| Compound | Case | Method | Remark | Result |
|---|---|---|---|---|
| atomic carbon adsorbed on L12-structured Al3Zr(111) at one atom per cell | periodic surface cell of 116 Å² | LAK + Boltzmann transport | the same calculation in r2SCAN missed its lab check on pure metals; a wider cell would probably scatter more | 1 - p (0 for a specular surface) 0.622; surface-scattering contribution to the resistivity–thickness product per surface, thick-film limit 10.93 μΩ cm nm; non-specular (diffuse) scattering cross section per defect 15.3 Å²; defect-induced increase in the resistivity-thickness product, scaled to a defect density of 1 nm⁻² 2.70 μΩ cm nm |
| fcc Ir(332) with a flat, clean surface | primitive surface cell | PBEsol with spin–orbit coupling + Boltzmann transport | the same calculation in r2SCAN missed its lab check | 1 - p (0 for a specular surface) 0.749; (ρ_film − ρ0)·t/2 for a thick film with two identical surfaces, averaged over current directions 4.87 μΩ cm nm; resistivity increase due to surface scattering times film thickness, per surface, for thick films carrying current along [1-10] 3.66 μΩ cm nm; resistivity increase due to surface scattering times film thickness, per surface, for thick films carrying current along [11-3] 6.08 μΩ cm nm; surface diffuseness 1 − p of the unrelaxed structure (0 = fully specular) 0.728; thickness-normalised excess resistivity Δρ·d for one surface of a thick film, 100% diffuse scattering 6.50 μΩ cm nm |
| Si-terminated MnP-type NiSi(001) under a thin melt-quenched TiN layer | layer of 45 atoms per nm², mean of 2 samples, cut with its top layer 0.59 Å above the next (Ni) layer, 103 Å² surface cell | LAK + Boltzmann transport | the same calculation in r2SCAN missed its lab check on pure metals; a learned potential made the layer; the bare face reconstructs in this cell; so thin a layer can crystallize, which makes the result depend on the cell | 1 - p (0 for a specular surface) 0.668; (ρ_film − ρ0)·t/2 for a thick film with two identical surfaces, averaged over current directions 11.98 μΩ cm nm; resistivity increase due to surface scattering times film thickness, per surface, for thick films carrying current along [010] 16.40 μΩ cm nm; resistivity increase due to surface scattering times film thickness, per surface, for thick films carrying current along [100] 7.60 μΩ cm nm |
| hcp ruthenium (10-10) surface with 4.3 oxygen atoms per square nanometer, deposited at random sites and annealed | mean of 2 samples, cut with its top layer 0.78 Å above the next, 92 Å² surface cell | r2SCAN + Boltzmann transport | this method missed its lab check | 1 - p (0 for a specular surface) 0.832; (ρ_film − ρ0)·t/2 for a thick film with two identical surfaces, averaged over current directions 5.63 μΩ cm nm; resistivity increase due to surface scattering times film thickness, per surface, for thick films carrying current along [1-210] 7.42 μΩ cm nm; resistivity increase due to surface scattering times film thickness, per surface, for thick films carrying current along [0001] 3.84 μΩ cm nm |
| bcc Mo(211) roughened by 0.5 monolayer of its own atoms on random lattice sites and then with 4.1 Cl atoms per nm², deposited at random and annealed | mean of 2 samples, 146 Å² surface cell | LAK + Boltzmann transport | the same calculation in r2SCAN missed its lab check | 1 - p (0 for a specular surface) 0.796; (ρ_film − ρ0)·t/2 for a thick film with two identical surfaces, averaged over current directions 9.44 μΩ cm nm; resistivity increase due to surface scattering times film thickness, per surface, for thick films carrying current along [1-1-1] 8.13 μΩ cm nm; resistivity increase due to surface scattering times film thickness, per surface, for thick films carrying current along [01-1] 10.74 μΩ cm nm |
| Al/Sc-terminated L12 Al3Sc(100) with a flat, clean surface | minimal surface repeat unit | PBEsol + Boltzmann transport | the same calculation in r2SCAN missed its lab check on pure metals | 1 - p (0 for a specular surface) 0.005; surface-scattering contribution to the resistivity–thickness product per surface, thick-film limit 0.12 μΩ cm nm; surface diffuseness 1 − p of the unrelaxed structure (0 = fully specular) 0.007; thickness-normalised excess resistivity Δρ·d for one surface of a thick film, 100% diffuse scattering 26.62 μΩ cm nm |
| L10 TiAl(111) with one adsorbed F atom per cell | periodic surface cell of 111 Å² | r2SCAN + Boltzmann transport | this method missed its lab check on pure metals | 1 - p (0 for a specular surface) 0.847; (ρ_film − ρ0)·t/2 for a thick film with two identical surfaces, averaged over current directions 15.46 μΩ cm nm; resistivity increase due to surface scattering times film thickness, per surface, for thick films carrying current along [1-10] 11.94 μΩ cm nm; resistivity increase due to surface scattering times film thickness, per surface, for thick films carrying current along [11-2] 18.96 μΩ cm nm; non-specular (diffuse) scattering cross section per defect 2.4 Å²; defect-induced increase in the resistivity-thickness product, scaled to a defect density of 1 nm⁻² 0.43 μΩ cm nm |
| Al-terminated θ-CuAl2(110) with one adsorbed S atom per cell | cut with its top layer 1.35 Å above the next (Al) layer, termination variant 1, 163 Å² surface cell | PBEsol + Boltzmann transport | the same calculation in r2SCAN missed its lab check on pure metals | 1 - p (0 for a specular surface) 0.494; (ρ_film − ρ0)·t/2 for a thick film with two identical surfaces, averaged over current directions 6.16 μΩ cm nm; resistivity increase due to surface scattering times film thickness, per surface, for thick films carrying current along [001] 5.44 μΩ cm nm; resistivity increase due to surface scattering times film thickness, per surface, for thick films carrying current along [1-10] 6.90 μΩ cm nm; non-specular (diffuse) scattering cross section per defect 19.0 Å²; defect-induced increase in the resistivity-thickness product, scaled to a defect density of 1 nm⁻² 2.38 μΩ cm nm |
| (110) surface of CoSi2 in the fluorite structure after adsorption of one Cl atom per simulation cell | periodic surface cell of 120 Å² | LAK + Boltzmann transport | the same calculation in r2SCAN missed its lab check on pure metals; the bare face reconstructs in this cell | 1 - p (0 for a specular surface) 0.531; (ρ_film − ρ0)·t/2 for a thick film with two identical surfaces, averaged over current directions 9.34 μΩ cm nm; resistivity increase due to surface scattering times film thickness, per surface, for thick films carrying current along [1-10] 8.01 μΩ cm nm; resistivity increase due to surface scattering times film thickness, per surface, for thick films carrying current along [001] 10.72 μΩ cm nm; non-specular (diffuse) scattering cross section per defect 28.2 Å²; defect-induced increase in the resistivity-thickness product, scaled to a defect density of 1 nm⁻² 4.95 μΩ cm nm |
| MnP-type PdSi(010) with one adsorbed Cl atom per cell | 137 Å² surface cell | r2SCAN + Boltzmann transport | this method missed its lab check on pure metals | 1 - p (0 for a specular surface) 0.627; (ρ_film − ρ0)·t/2 for a thick film with two identical surfaces, averaged over current directions 14.41 μΩ cm nm; resistivity increase due to surface scattering times film thickness, per surface, for thick films carrying current along [100] 11.84 μΩ cm nm; resistivity increase due to surface scattering times film thickness, per surface, for thick films carrying current along [001] 16.97 μΩ cm nm; non-specular (diffuse) scattering cross section per defect 24.5 Å²; defect-induced increase in the resistivity-thickness product, scaled to a defect density of 1 nm⁻² 5.62 μΩ cm nm |
| (111)-oriented FCC copper surface with roughness from 0.5 ML of random on-lattice Cu adatoms | averaged over 2 configurations, surface cell area 89 Å² | r2SCAN + Boltzmann transport | this method missed its lab check | 1 - p (0 for a specular surface) 0.564; surface-scattering contribution to the resistivity–thickness product per surface, thick-film limit 6.57 μΩ cm nm |
| Al-terminated CsCl-type NiAl(100) with 16.0 O atoms per nm², deposited at random and annealed | averaged over 2 configurations, surface cell area 131 Å² | PBEsol + Boltzmann transport | the same calculation in r2SCAN missed its lab check on pure metals | 1 - p (0 for a specular surface) 0.455; surface-scattering contribution to the resistivity–thickness product per surface, thick-film limit 5.22 μΩ cm nm |
| Si-terminated C54 TiSi2(010) with one adsorbed Cl atom per cell | cut with its top layer 0.72 Å above the next (Ti) layer, 163 Å² surface cell, with a the shortest axis and c the longest | LAK + Boltzmann transport | the same calculation in r2SCAN missed its lab check on pure metals; the bare face reconstructs in this cell | 1 - p (0 for a specular surface) 0.526; (ρ_film − ρ0)·t/2 for a thick film with two identical surfaces, averaged over current directions 10.18 μΩ cm nm; resistivity increase due to surface scattering times film thickness, per surface, for thick films carrying current along [100] 6.79 μΩ cm nm; resistivity increase due to surface scattering times film thickness, per surface, for thick films carrying current along [001] 13.79 μΩ cm nm; non-specular (diffuse) scattering cross section per defect 13.1 Å²; defect-induced increase in the resistivity-thickness product, scaled to a defect density of 1 nm⁻² 2.53 μΩ cm nm |
| Mo/Si-terminated A15 Mo3Si(100) with a flat, clean surface | periodic surface cell of 95 Å² | LAK + Boltzmann transport | the same calculation in r2SCAN missed its lab check on pure metals | 1 - p (0 for a specular surface) 0.100; (ρ_film − ρ0)·t/2 for a thick film with two identical surfaces, averaged over current directions 2.01 μΩ cm nm; surface-induced resistivity increment times thickness, Δρs·d, per surface (thick film, transport along the lower-resistivity of two orthogonal surface axes) 1.73 μΩ cm nm; resistivity increase times film thickness per surface in the thick-film limit, for current along the more resistive of two perpendicular surface axes 2.29 μΩ cm nm; surface diffuseness 1 − p of the unrelaxed structure (0 = fully specular) 0.119; thickness-normalised excess resistivity Δρ·d for one surface of a thick film, 100% diffuse scattering 20.15 μΩ cm nm |
| MnP-type NiSi(010) with one surface Si vacancy per cell | periodic surface cell of 114 Å² | LAK + Boltzmann transport | the same calculation in r2SCAN missed its lab check on pure metals | 1 - p (0 for a specular surface) 0.679; (ρ_film − ρ0)·t/2 for a thick film with two identical surfaces, averaged over current directions 14.76 μΩ cm nm; resistivity increase due to surface scattering times film thickness, per surface, for thick films carrying current along [100] 12.70 μΩ cm nm; resistivity increase due to surface scattering times film thickness, per surface, for thick films carrying current along [001] 16.83 μΩ cm nm; non-specular (diffuse) scattering cross section per defect 31.8 Å²; defect-induced increase in the resistivity-thickness product, scaled to a defect density of 1 nm⁻² 6.92 μΩ cm nm |
| thin melt-quenched Ru film on fcc Rh(111) | 32 atoms/nm² layer, averaged over 2 samples, 100 Å² surface cell | r2SCAN + Boltzmann transport | this method missed its lab check; a learned potential made the layer; so thin a layer can crystallize, which makes the result depend on the cell | 1 - p (0 for a specular surface) 0.570; surface-scattering contribution to the resistivity–thickness product per surface, thick-film limit 2.96 μΩ cm nm |
| Al-terminated θ-CuAl2(110) under a thin melt-quenched SiOCH layer | layer of 53 atoms per nm², mean of 2 samples, cut with its top layer 1.35 Å above the next (Al) layer, termination variant 1, 163 Å² surface cell | LAK + Boltzmann transport | the same calculation in r2SCAN missed its lab check on pure metals; a learned potential made the layer | 1 - p (0 for a specular surface) 0.646; (ρ_film − ρ0)·t/2 for a thick film with two identical surfaces, averaged over current directions 8.68 μΩ cm nm; resistivity increase due to surface scattering times film thickness, per surface, for thick films carrying current along [001] 7.85 μΩ cm nm; resistivity increase due to surface scattering times film thickness, per surface, for thick films carrying current along [1-10] 9.51 μΩ cm nm |
| (100)-oriented bcc W surface annealed after dosing with 8.1 F atoms per nm² at random positions | averaged over 2 configurations, surface cell area 161 Å² | LAK + Boltzmann transport | the same calculation in r2SCAN missed its lab check; the bare face reconstructs in this cell | 1 - p (0 for a specular surface) 0.706; surface-scattering contribution to the resistivity–thickness product per surface, thick-film limit 16.18 μΩ cm nm |
| CsCl-type RhAl(110) + 8.0 O/nm² (random deposition, annealed) | averaged over 2 configurations, surface cell area 100 Å² | r2SCAN + Boltzmann transport | this method missed its lab check on pure metals; a wider cell would probably scatter more | 1 - p (0 for a specular surface) 0.499; (ρ_film − ρ0)·t/2 for a thick film with two identical surfaces, averaged over current directions 14.13 μΩ cm nm; resistivity increase due to surface scattering times film thickness, per surface, for thick films carrying current along [001] 18.03 μΩ cm nm; resistivity increase due to surface scattering times film thickness, per surface, for thick films carrying current along [1-10] 10.26 μΩ cm nm |
| CsCl-type IrAl(110) carrying a lone Ti adsorbate in every surface cell | periodic surface cell of 101 Å² | r2SCAN + Boltzmann transport | this method missed its lab check on pure metals; a wider cell would probably scatter more | 1 - p (0 for a specular surface) 0.328; (ρ_film − ρ0)·t/2 for a thick film with two identical surfaces, averaged over current directions 14.24 μΩ cm nm; resistivity increase due to surface scattering times film thickness, per surface, for thick films carrying current along [001] 8.37 μΩ cm nm; resistivity increase due to surface scattering times film thickness, per surface, for thick films carrying current along [1-10] 19.93 μΩ cm nm; non-specular (diffuse) scattering cross section per defect 8.1 Å²; defect-induced increase in the resistivity-thickness product, scaled to a defect density of 1 nm⁻² 3.51 μΩ cm nm |
| Pd/Si-terminated Fe2P-type Pd2Si(0001) with one adsorbed F atom per cell | cut with its top layer 1.75 Å above the next (Pd/Si) layer, termination variant 1, 145 Å² surface cell | LAK + Boltzmann transport | the same calculation in r2SCAN missed its lab check on pure metals | 1 - p (0 for a specular surface) 0.190; surface-scattering contribution to the resistivity–thickness product per surface, thick-film limit 9.15 μΩ cm nm; non-specular (diffuse) scattering cross section per defect 19.1 Å²; defect-induced increase in the resistivity-thickness product, scaled to a defect density of 1 nm⁻² 9.19 μΩ cm nm |
| Si-terminated fluorite-type NiSi2(111) with one H adatom per surface cell | (Ni) subsurface layer 0.78 Å below the top layer as cut, in-plane cell area 151 Å² | PBEsol + Boltzmann transport | the same calculation in r2SCAN missed its lab check on pure metals | 1 - p (0 for a specular surface) 0.510; surface-scattering contribution to the resistivity–thickness product per surface, thick-film limit 14.45 μΩ cm nm; non-specular (diffuse) scattering cross section per defect 1.9 Å²; defect-induced increase in the resistivity-thickness product, scaled to a defect density of 1 nm⁻² 0.54 μΩ cm nm |
| bcc Mo(100) under a graphene monolayer | periodic surface cell of 159 Å² | LAK + Boltzmann transport | the same calculation in r2SCAN missed its lab check; the bare face reconstructs in this cell | 1 - p (0 for a specular surface) 0.777; surface-scattering contribution to the resistivity–thickness product per surface, thick-film limit 10.44 μΩ cm nm |
| fcc Rh(221) slab with a clean, flat surface | minimal surface repeat unit | r2SCAN + Boltzmann transport | this method missed its lab check | 1 - p (0 for a specular surface) 0.817; (ρ_film − ρ0)·t/2 for a thick film with two identical surfaces, averaged over current directions 4.51 μΩ cm nm; resistivity increase due to surface scattering times film thickness, per surface, for thick films carrying current along [1-10] 3.58 μΩ cm nm; resistivity increase due to surface scattering times film thickness, per surface, for thick films carrying current along [11-4] 5.44 μΩ cm nm; surface diffuseness 1 − p of the unrelaxed structure (0 = fully specular) 0.786; thickness-normalised excess resistivity Δρ·d for one surface of a thick film, 100% diffuse scattering 5.52 μΩ cm nm |